First-principles data

Task: estimate the TPSS result for D023 HfAl₃ ((110) biaxial strain, ε = +3%).
Answer: density of states within about 0.2 eV of the Fermi level 0.278 states/eV per atom

Task: estimate the revPBE result for CoNi2Al2 [I4/mmm].
Answer: density of states within about 0.2 eV of the Fermi level 0.530 states/eV per atom

Task: estimate the DFT-PBE result for Li₂ZnAl [Fm3̄m].
Answer: lowest optical phonon at the zone centre (negative if imaginary) 130.9 cm⁻¹

Task: estimate the HSE06@PBE result for Sr₂PdO₃ [Immm] (+2% axial strain along [001] at fixed cross-section).
Answer: calculated band gap 1.8 eV